Simulation summary

monoclinic hafnium oxide, cobalt substitutional on hafnium (Co_Hf), charge +1, spin 1, about C1 symmetry, nucleus: O with 1 Co at 1.86 Å and 2 Hf at 2.08 to 2.09 Å, 1.86 Å from the atom with the most spin by HSE06 (remark: a lower, rearranged state exists; the ground state is unsure) → ¹⁷O HFC principal value A_ii (lowest in magnitude) -6.04 MHz, ¹⁷O principal hyperfine coupling constant (middle by magnitude) -12.4 MHz, ¹⁷O HFC principal value A_ii (greatest in magnitude) 14.9 MHz, core-polarization contribution to the ¹⁷O isotropic hyperfine coupling constant -4.64 MHz
α-quartz silica, germanium-oxygen pair (Ge_Si–O_i), charge -1, spin 1/2, about C1 symmetry, nucleus: O with 1 Si at 1.79 Å, 1 Ge at 1.81 Å and 1 O at 2.04 Å, part of the defect, 2.04 Å from the atom with the most spin by HSE06 → ¹⁷O HFC principal value A_ii (lowest in magnitude) 71.9 MHz, ¹⁷O principal hyperfine coupling constant (middle by magnitude) 73.2 MHz, ¹⁷O HFC principal value A_ii (greatest in magnitude) -173 MHz, core-polarization contribution to the ¹⁷O isotropic hyperfine coupling constant 70.5 MHz
α-Al2O3 [R-3c], Zr on Al's site, charge 0, spin 1/2, about C1 symmetry, nucleus: O with 3 Al at 1.80 to 1.95 Å and 1 Zr at 2.07 Å, 2.07 Å from the atom with the most spin by HSE06 → ¹⁷O HFC principal value A_ii (lowest in magnitude) 5.25 MHz, ¹⁷O principal hyperfine coupling constant (middle by magnitude) 5.49 MHz, ¹⁷O HFC principal value A_ii (greatest in magnitude) -13.6 MHz, core-polarization contribution to the ¹⁷O isotropic hyperfine coupling constant 3.29 MHz